First-principles data

- ZrNiPt (No. 63): r2SCAN formation energy -0.81 eV per atom